Task: estimate the r2SCAN+rVV10 result for a free-standing (011) film of 5 cation layers cut from polar orthorhombic (Pmn21) HfO2 (indexed on a 3.4 × 5.1 × 3.8 Å cell, with 2 H2O taken up on each face per 43 Å² cell, faces named by its polarization as cut) (remark: not checked against measurements; the film left that phase as it relaxed, and what it became depends on the search; sensitive to the arrangement of H; the k-mesh can miss a band edge).
Answer: ionisation energy (polarization's positive face) 6.32 eV, ionisation energy (polarization's negative face) 5.92 eV, electron affinity (polarization's positive face) 1.58 eV, electron affinity (polarization's negative face) 1.18 eV and calculated band gap (counting any surface states) 4.73 eV

Task: estimate the r2SCAN+rVV10 result for a free-standing (100) film of 8 cation layers cut from tetragonal (P42/nmc) Hf0.5Zr0.5O2 (indexed on a 3.6 × 3.6 × 5.2 Å cell, Hf and Zr in alternate planes, with 3 × (O replaced by 2 F) on each face per 37 Å² cell) (remark: the same calculation in HSE06 missed its lab check; it may have no barrier to the lower form; only metastable; the k-mesh can miss a band edge).
Answer: ionisation energy (from the bulk band edge, face with the higher vacuum level) 9.95 eV and ionisation energy (from the bulk band edge, face with the lower vacuum level) 9.29 eV